First-principles data

formula; system; theory; minimum S-Ru distance [Å]; net Bader charge of the S solute atom [e]; normal expansion relative to the clean grain boundary [Å]
S at the (10-11)[1-210] symmetric tilt grain boundary in hcp Ru; replacing Ru, 1.52 solute atoms per nm²; DFT (r2SCAN); 2.41; -0.61; -0.03